Formula; Symmetry; Method; Remark; Result
CoSi3P3; P21; r2SCAN; signs depend on the cell's orientation; "ionic contribution to the Pockels coefficient r22 -0.27 pm/V; ionic contribution to the Pockels coefficient r41 -0.06 pm/V; ionic contribution to the Pockels coefficient r63 -0.03 pm/V; ionic contribution to the Pockels coefficient r52 -0.01 pm/V; ionic contribution to the Pockels coefficient r12 0.11 pm/V; ionic contribution to the Pockels coefficient r43 0.04 pm/V"
CrN2; P-6m2; r2SCAN; signs depend on the cell's orientation; ionic contribution to the Pockels coefficient r22 0.10 pm/V
MnAlSi; I4mm; r2SCAN; signs depend on the cell's orientation; "ionic contribution to the Pockels coefficient r33 -0.47 pm/V; ionic contribution to the Pockels coefficient r51 0.10 pm/V; ionic contribution to the Pockels coefficient r13 -0.04 pm/V"
Nb2P4O15; P21; r2SCAN; signs depend on the cell's orientation; "ionic contribution to the Pockels coefficient r22 0.39 pm/V; ionic contribution to the Pockels coefficient r63 -0.40 pm/V; ionic contribution to the Pockels coefficient r43 0.03 pm/V; ionic contribution to the Pockels coefficient r61 0.15 pm/V; ionic contribution to the Pockels coefficient r32 -0.02 pm/V; ionic contribution to the Pockels coefficient r52 -0.06 pm/V"
Cu2AlBS4; I-4; r2SCAN; signs depend on the cell's orientation; "ionic contribution to the Pockels coefficient r51 -0.01 pm/V; ionic contribution to the Pockels coefficient r13 -0.03 pm/V; ionic contribution to the Pockels coefficient r63 -0.01 pm/V; ionic contribution to the Pockels coefficient r41 -0.46 pm/V"
WSe2; P-6m2; r2SCAN and r2SCAN+rVV10; signs depend on the cell's orientation; ionic contribution to the Pockels coefficient r22 -0.04 pm/V
MgHgZn2Se4; I-42m; r2SCAN and r2SCAN+rVV10; signs depend on the cell's orientation; "ionic contribution to the Pockels coefficient r63 -2.16 pm/V; ionic contribution to the Pockels coefficient r41 -1.64 pm/V"
CaB2N2H10; C2; r2SCAN and r2SCAN+rVV10; signs depend on the cell's orientation; "ionic contribution to the Pockels coefficient r22 -0.96 pm/V; ionic contribution to the Pockels coefficient r61 -0.51 pm/V; ionic contribution to the Pockels coefficient r12 0.45 pm/V; ionic contribution to the Pockels coefficient r63 0.28 pm/V; ionic contribution to the Pockels coefficient r41 0.14 pm/V; ionic contribution to the Pockels coefficient r43 0.05 pm/V"
InAl2As3; Cc; r2SCAN and r2SCAN+rVV10; signs depend on the cell's orientation; "ionic contribution to the Pockels coefficient r33 0.59 pm/V; ionic contribution to the Pockels coefficient r21 0.39 pm/V; ionic contribution to the Pockels coefficient r62 0.46 pm/V; ionic contribution to the Pockels coefficient r11 -0.51 pm/V; ionic contribution to the Pockels coefficient r23 -0.30 pm/V; ionic contribution to the Pockels coefficient r42 -0.33 pm/V"
ZnIn4P4S; R3m; r2SCAN and r2SCAN+rVV10; signs depend on the cell's orientation; "ionic contribution to the Pockels coefficient r33 0.81 pm/V; ionic contribution to the Pockels coefficient r22 -0.27 pm/V; ionic contribution to the Pockels coefficient r51 -0.07 pm/V; ionic contribution to the Pockels coefficient r13 -0.22 pm/V"
half-Heusler ScPdSb; -; r2SCAN; signs depend on the cell's orientation; ionic contribution to the Pockels coefficient r41 -0.82 pm/V
bertrandite Be4Si2O7(OH)2; -; r2SCAN; signs depend on the cell's orientation; "ionic contribution to the Pockels coefficient r33 0.87 pm/V; ionic contribution to the Pockels coefficient r23 0.31 pm/V; ionic contribution to the Pockels coefficient r13 0.25 pm/V; ionic contribution to the Pockels coefficient r42 -0.05 pm/V; ionic contribution to the Pockels coefficient r51 -0.02 pm/V"
Ta4Ir5Sb5; I-4; r2SCAN; signs depend on the cell's orientation; "ionic contribution to the Pockels coefficient r41 0.40 pm/V; ionic contribution to the Pockels coefficient r63 0.37 pm/V; ionic contribution to the Pockels coefficient r51 -0.26 pm/V; ionic contribution to the Pockels coefficient r13 -0.20 pm/V"
SrCaTi2N4; P4mm; r2SCAN; signs depend on the cell's orientation; "ionic contribution to the Pockels coefficient r51 -0.71 pm/V; ionic contribution to the Pockels coefficient r13 -0.06 pm/V; ionic contribution to the Pockels coefficient r33 0.12 pm/V"
BaGeTeO6; P-6c2; r2SCAN; signs depend on the cell's orientation; ionic contribution to the Pockels coefficient r22 0.39 pm/V
Ag2Al2TeS3; C2; r2SCAN; signs depend on the cell's orientation; "ionic contribution to the Pockels coefficient r32 1.26 pm/V; ionic contribution to the Pockels coefficient r43 0.99 pm/V; ionic contribution to the Pockels coefficient r52 0.88 pm/V; ionic contribution to the Pockels coefficient r41 0.72 pm/V; ionic contribution to the Pockels coefficient r63 0.56 pm/V; ionic contribution to the Pockels coefficient r22 0.25 pm/V"
SrCaMgAsP; Cmc21; r2SCAN and r2SCAN+rVV10; signs depend on the cell's orientation; "ionic contribution to the Pockels coefficient r33 1.05 pm/V; ionic contribution to the Pockels coefficient r23 -0.97 pm/V; ionic contribution to the Pockels coefficient r42 -0.60 pm/V; ionic contribution to the Pockels coefficient r13 -0.89 pm/V; ionic contribution to the Pockels coefficient r51 0.01 pm/V"
Sr2MgP2; Cmc21; r2SCAN and r2SCAN+rVV10; signs depend on the cell's orientation; "ionic contribution to the Pockels coefficient r23 1.04 pm/V; ionic contribution to the Pockels coefficient r33 -1.40 pm/V; ionic contribution to the Pockels coefficient r42 0.82 pm/V; ionic contribution to the Pockels coefficient r13 0.53 pm/V; ionic contribution to the Pockels coefficient r51 0.11 pm/V"
CaMg2AsP; P3m1; r2SCAN; signs depend on the cell's orientation; "ionic contribution to the Pockels coefficient r33 0.22 pm/V; ionic contribution to the Pockels coefficient r51 -0.01 pm/V; ionic contribution to the Pockels coefficient r22 -0.01 pm/V; ionic contribution to the Pockels coefficient r13 -0.09 pm/V"
ZnBeS2; Pmn21; r2SCAN; signs depend on the cell's orientation; "ionic contribution to the Pockels coefficient r42 0.06 pm/V; ionic contribution to the Pockels coefficient r23 0.10 pm/V; ionic contribution to the Pockels coefficient r51 -0.15 pm/V; ionic contribution to the Pockels coefficient r13 -0.16 pm/V; ionic contribution to the Pockels coefficient r33 -0.05 pm/V"
Ga7S10; R32; r2SCAN; signs depend on the cell's orientation; "ionic contribution to the Pockels coefficient r11 -0.07 pm/V; ionic contribution to the Pockels coefficient r41 0.36 pm/V"
27R-SiC; -; r2SCAN; signs depend on the cell's orientation; "ionic contribution to the Pockels coefficient r51 -0.25 pm/V; ionic contribution to the Pockels coefficient r13 -0.28 pm/V; ionic contribution to the Pockels coefficient r33 0.71 pm/V; ionic contribution to the Pockels coefficient r22 0.04 pm/V"
cubic Na3PS4; -; r2SCAN; signs depend on the cell's orientation; ionic contribution to the Pockels coefficient r41 -0.09 pm/V
Y3CuSnS7; P63; r2SCAN; signs depend on the cell's orientation; "ionic contribution to the Pockels coefficient r33 -0.70 pm/V; ionic contribution to the Pockels coefficient r51 0.93 pm/V; ionic contribution to the Pockels coefficient r13 0.53 pm/V; ionic contribution to the Pockels coefficient r41 0.06 pm/V"
Al2SiTe; I-42d; r2SCAN and r2SCAN+rVV10; signs depend on the cell's orientation; "ionic contribution to the Pockels coefficient r63 -0.19 pm/V; ionic contribution to the Pockels coefficient r41 -0.31 pm/V"
TbBS3; Pna21; r2SCAN; signs depend on the cell's orientation; "ionic contribution to the Pockels coefficient r42 -1.46 pm/V; ionic contribution to the Pockels coefficient r23 -1.14 pm/V; ionic contribution to the Pockels coefficient r33 0.30 pm/V; ionic contribution to the Pockels coefficient r13 -0.34 pm/V; ionic contribution to the Pockels coefficient r51 -0.47 pm/V"
MgCdTe2; R3m; r2SCAN and r2SCAN+rVV10; signs depend on the cell's orientation; "ionic contribution to the Pockels coefficient r33 0.14 pm/V; ionic contribution to the Pockels coefficient r22 -0.40 pm/V; ionic contribution to the Pockels coefficient r13 -0.43 pm/V; ionic contribution to the Pockels coefficient r51 -0.36 pm/V"
beta-NaFeO2-type CdGeN2; -; r2SCAN; signs depend on the cell's orientation; "ionic contribution to the Pockels coefficient r13 -0.46 pm/V; ionic contribution to the Pockels coefficient r42 -0.29 pm/V; ionic contribution to the Pockels coefficient r51 -0.14 pm/V; ionic contribution to the Pockels coefficient r33 0.31 pm/V; ionic contribution to the Pockels coefficient r23 -0.53 pm/V"
Na5Y4Si4O16F; I-4; r2SCAN; signs depend on the cell's orientation; "ionic contribution to the Pockels coefficient r63 0.28 pm/V; ionic contribution to the Pockels coefficient r41 0.22 pm/V; ionic contribution to the Pockels coefficient r13 -0.25 pm/V; ionic contribution to the Pockels coefficient r51 -0.04 pm/V"
Mo3Se2S4; P3m1; r2SCAN and r2SCAN+rVV10; signs depend on the cell's orientation; "ionic contribution to the Pockels coefficient r33 0.03 pm/V; ionic contribution to the Pockels coefficient r51 -0.05 pm/V; ionic contribution to the Pockels coefficient r13 0.00 pm/V; ionic contribution to the Pockels coefficient r22 0.03 pm/V"
Cu3MoO3F3; R3; r2SCAN; signs depend on the cell's orientation; "ionic contribution to the Pockels coefficient r33 12.7 pm/V; ionic contribution to the Pockels coefficient r13 4.97 pm/V; ionic contribution to the Pockels coefficient r51 2.07 pm/V; ionic contribution to the Pockels coefficient r22 -0.85 pm/V; ionic contribution to the Pockels coefficient r41 1.32 pm/V; ionic contribution to the Pockels coefficient r11 0.90 pm/V"
Zn2InSbO6; R3; r2SCAN; signs depend on the cell's orientation; "ionic contribution to the Pockels coefficient r13 -1.67 pm/V; ionic contribution to the Pockels coefficient r33 -1.22 pm/V; ionic contribution to the Pockels coefficient r51 -0.48 pm/V; ionic contribution to the Pockels coefficient r11 -0.22 pm/V; ionic contribution to the Pockels coefficient r22 0.36 pm/V; ionic contribution to the Pockels coefficient r41 0.00 pm/V"